Within r2SCAN, the lead titanium tin oxide Pb₃Ti₂SnO₉ (space group P4mm, tetragonal) (-0.8% (001) biaxial strain) is found to have a V/N of 13.1 Å3/atom.
Within MACE-MPA-0+D3(BJ) (machine-learned potential), ordered MoS₀.₅Se₁.₅ (space group P6̄m2, hexagonal) (-1% (0001) biaxial strain) is found to have a V/N of 19.3 Å3/atom.